Computed values

Calculations on Rh$_2$IrO$_6$ (P4$_2$/mnm) with DFT (r2SCAN) yield a ρλ figure of merit along the worst transport axis of 34.9 ×10⁻¹⁶ Ω m² and a current spin polarization of 23 %.
With DFT (r2SCAN), we obtain for Sc$_2$Sn (P6$_3$/mmc) a ρλ figure of merit along the worst transport axis of 32.2 ×10⁻¹⁶ Ω m² and a current spin polarization of 7 %.
With DFT (r2SCAN), we obtain for Zr5Si3N (P63/mcm) a ρλ figure of merit along the worst transport axis of 35.2 ×10⁻¹⁶ Ω m².
With DFT (r2SCAN), we obtain for VNi$_5$In (P4/mmm) a ρλ figure of merit along the worst transport axis of 40.8 ×10⁻¹⁶ Ω m².
With DFT (r2SCAN), we obtain for BiPdSnO6 (P-31c) a ρλ figure of merit along the worst transport axis of 37.5 ×10⁻¹⁶ Ω m².
With DFT (r2SCAN), we obtain for La$_5$YMg$_6$ (Cmmm) a ρλ figure of merit along the worst transport axis of 27.2 ×10⁻¹⁶ Ω m² and a current spin polarization of -5 %.
Calculations on Ba$_2$Au$_3$Zn (Fmmm) with DFT (r2SCAN) yield a ρλ figure of merit along the worst transport axis of 26.4 ×10⁻¹⁶ Ω m².
With r2SCAN+rVV10, we obtain for Hg$_4$I (C2/m) a ρλ figure of merit along the worst transport axis of 60.5 ×10⁻¹⁶ Ω m².
Calculations on La5AuAl19 (I4mm) with DFT (r2SCAN) yield a ρλ figure of merit along the worst transport axis of 29.3 ×10⁻¹⁶ Ω m².
Calculations on BaCoRuP2 (I-4m2) with DFT (r2SCAN) yield a ρλ figure of merit along the worst transport axis of 58.8 ×10⁻¹⁶ Ω m².
With DFT (r2SCAN), we obtain for Hf$_2$Pd$_3$Pt$_3$ (Pmmm) a ρλ figure of merit along the worst transport axis of 64.1 ×10⁻¹⁶ Ω m².
Calculations on Ca$_5$Zn (P4/mmm) with DFT (r2SCAN) yield a ρλ figure of merit along the worst transport axis of 17.6 ×10⁻¹⁶ Ω m².
Calculations on MgNi$_4$Al$_3$ (P4/mmm) with DFT (r2SCAN) yield a ρλ figure of merit along the worst transport axis of 15.7 ×10⁻¹⁶ Ω m².
With DFT (r2SCAN), we obtain for HfTi2 (P6/mmm) a ρλ figure of merit along the worst transport axis of 24.0 ×10⁻¹⁶ Ω m².
Calculations on FeNi$_3$ (P-6m2) with DFT (r2SCAN) yield a ρλ figure of merit along the worst transport axis of 13.2 ×10⁻¹⁶ Ω m² and a current spin polarization of 51 %.
Calculations on Zr$_6$TaIr$_5$ (Cmmm) with DFT (r2SCAN) yield a ρλ figure of merit along the worst transport axis of 16.2 ×10⁻¹⁶ Ω m².
Calculations on LuAl (Pbcm) with DFT (r2SCAN) yield a ρλ figure of merit along the worst transport axis of 30.5 ×10⁻¹⁶ Ω m².
Calculations on Fe$_2$TaTe$_3$ (P2$_1$/m) with r2SCAN+rVV10 yield a ρλ figure of merit along the worst transport axis of 363 ×10⁻¹⁶ Ω m² and a current spin polarization of 7 %.
Calculations on ThAs$_2$ (thorium diarsenide) (Pnma) with DFT (r2SCAN) yield a ρλ figure of merit along the worst transport axis of 515 ×10⁻¹⁶ Ω m².
With DFT (r2SCAN), we obtain for Cu$_3$Si (tricopper silicide) (I4/mmm) a ρλ figure of merit along the worst transport axis of 10.6 ×10⁻¹⁶ Ω m².
Calculations on Fe$_2$Ga$_3$ (P-3m1) with DFT (r2SCAN) yield a ρλ figure of merit along the worst transport axis of 23.7 ×10⁻¹⁶ Ω m².
Calculations on Zr2PdSb3 (P-4m2) with DFT (r2SCAN) yield a ρλ figure of merit along the worst transport axis of 75.7 ×10⁻¹⁶ Ω m².
Calculations on Nb$_4$NiInC$_2$ (P-6m2) with DFT (r2SCAN) yield a ρλ figure of merit along the worst transport axis of 36.6 ×10⁻¹⁶ Ω m².
With DFT (r2SCAN), we obtain for LaAuAl (P-6m2) a ρλ figure of merit along the worst transport axis of 27.6 ×10⁻¹⁶ Ω m².